| Compound | Symmetry | Case | Method | Remark | Result |
|---|---|---|---|---|---|
| Si diffusion along the Σ7 (321)[-111] symmetric tilt grain boundary in bcc Mo | - | - | DFT (r2SCAN) | this method missed its lab check | migration barrier of the pair of substitutional Si and a vacancy on Mo sites (along [-111]) 1.77 eV; migration barrier of the pair of substitutional Si and a vacancy on Mo sites (along [1-45]) 2.70 eV; migration barrier of the Si interstitial or interstitialcy (along [-111]) 0.34 eV; migration barrier of the Si interstitial or interstitialcy (along [1-45]) 3.14 eV |
| reaction 3/2 [Cu(Me-amd)]2(g) + 4 Al(CH3)3(g) → Cu3Al(s) + 3 Al(Me-amd)(CH3)2(g) + 6 CH3(g) | - | Me-amd: N,N'-dimethylacetamidinate | optB88-vdW//rev-vdW-DF2 | this method missed its lab check, putting depositions too far uphill | electronic reaction energy 3.99 eV; reaction free energy with each gas at 1 bar (200 °C) 1.16 eV; reaction free energy with each gas at 1 bar (300 °C) 0.67 eV; reaction free energy with each gas at 1 bar (400 °C) 0.18 eV |
| a regular Si-O bond near the interface of HfO2/SiO2 on Si0.75Ge0.25(001) strained to Si | - | 0.5 Å into the amorphous SiO2 from interface 1, the upper (001) face of Si0.75Ge0.25 against SiO2, total charge 0, reaction: Si-O + H2O → Si-OH + H-O | hybrid DFT (HSE06) | one path at one site in one model; the molecule starts bonded to another atom; may include a change elsewhere in the stack; not checked against measurements | energy of the initial state relative to the neutral site alone and H2O in the gas -1.46 eV |
| cyclo[CH$_{2}$CH$_{2}$CH$_{2}$CH$_{2}$CH$_{2}$CH$_{2}$CH$_{2}$CH$_{2}$](ads) → cyclo[CH$_{2}$CH$_{2}$CH$_{2}$CH$_{2}$CH$_{2}$CH$_{2}$CH$_{2}$CH](ads) + H(ads) over Al/Cu-terminated θ-CuAl$_{2}$(101) | - | - | r2SCAN+rVV10//rev-vdW-DF2 | the same calculation in rev-vdW-DF2 missed its lab check | activation barrier from the adsorbed reactant 1.45 eV; energy of the transition state relative to the gas-phase reactant 0.95 eV |
| NiAl | Pm$\bar{3}$m | Ca$_{\mathrm{Al}}$ defect | RPBE on r2SCAN geometries | not checked against measurements | solution energy (against bulk Ca and bulk Al) 2.66 eV |
| MgO | Fm-3m | Pb on Mg's site, charge +2 | DFT (PBEsol) | - | distance from Pb to O (the 6 nearest O) 2.14 Å; stretching force constant between Pb and O (the 6 nearest O) 8.5 eV/Å² |
| the reaction AlH3(N(CH3)3)* → AlH2(N(CH3)3)* + H* on Al-terminated RuAl(100) precovered with 2.5 Me-amd per nm² | - | 1.61 nm² cell, Me-amd: N,N'-dimethylacetamidinate | harmonic transition-state theory on r2SCAN+rVV10//rev-vdW-DF2 | the same calculation in rev-vdW-DF2 missed its lab check on clean surfaces' barriers; any barrier to entering the layer is left out; may be too fast, as any rise to the separated fragments isn't counted | log10 of the reaction probability per collision from the gas (300 °C, if the layer doesn't block it) 0.0 |
| the reaction Zr(C2H4)Cp2Cl* → ZrCp2Cl* + C2H4* on Al-terminated D023-ZrAl3(110) | - | - | rev-vdW-DF2 | this method missed its lab check; a lower path, on which other bonds change too, may exist; the barrier may be far too high, as the path may not begin at the reactant's lowest pose | activation barrier from the adsorbed reactant 0.61 eV |